Simulation summary

Q: What does r²SCAN+rVV10 give for KTlCl2 (space group P4/mmm)?
A: The E$_f$ is -1.7 eV atom⁻¹.

Q: What does PBE give for cubic B$_2$Co (space group No. 225)?
A: The E$_f$ is 0.4 eV atom⁻¹.